compound  space group  case  method  adsorption energy of CH3 by RPBE [eV]
trigonal NiBN  P$\bar{3}$m1, No. 164  (0001) surface  RPBE  2.35
cubic PdAsS  P2$_{1}$3, No. 198  (100) surface  RPBE  0.64